DFT results

## orthorhombic Mg4STe3 in #25, P_S center, 1 in 4
DFT-r2SCAN results
ΔE_sub: 3.10 eV

## Fe3CoNi in R3m, (11-20) surface, 7.4 Å film
DFT-PBEsol results
remark: not the ground state
DOS near E_F (about ±0.2 eV): 1.055 states/eV per atom
spin polarization near the Fermi level: -60.89 %
highest spin moment of any atom: 2.932 μ_B

## trigonal Ti5NbAl2C4 in #156, Vac_Nb^{0} center, 48-atom cell, from the pure elements
DFT-HSE06 results
remark: doubtful: it includes the strain energy of another functional's geometry
defect formation energy: 5.17 eV

## Ba3FeC4 in P-1
DFT-HSE06 results
magnetic moment per atom: 0.15 μB per atom

## trigonal InAl4BAs6 in #156
DFT-r2SCAN results
length of lattice vector a: 3.976 angstrom
c-axis lattice parameter: 19.57 angstrom

## (10-11) rhombohedral Rh4Ni surface in #166, 9.2 Å film
DFT-r2SCAN results
DOS near E_F (about ±0.2 eV): 1.415 states/eV per atom
spin polarization near the Fermi level: -17.62 %
highest spin moment of any atom: 1.017 μ_B

## Ti4GaC2As in P-6m2, (11-20) surface, 7.7 Å film
DFT-HSE06 results
electron work function: 3.67 eV

## tetragonal TiMoCo6 in #123, Ti_Co^{0} center (next to 8 Co and 4 Ti), 32-atom cell
DFT-PBEsol results
DOS near E_F (about ±0.4 eV): 0.976 states/eV per atom

## orthorhombic BaAl2Ge2 in #69
DFT-HSE06 results
DOS near E_F (about ±0.4 eV): 0.169 states/eV per atom

## InMnVF6 in P312, neutral Mn interstitial, 27-atom cell, from the pure elements
DFT-PBEsol results
defect formation energy: 2.64 eV

## orthorhombic Pd5CuIn2 in #55, N_i^{0} center, 32-atom cell, from the pure elements
DFT-r2SCAN results
defect formation energy: 2.35 eV

## (100) orthorhombic HfV2P surface in #63, 8.3 Å film
r2SCAN+D3(BJ)-ATM results
electron work function: 3.55 eV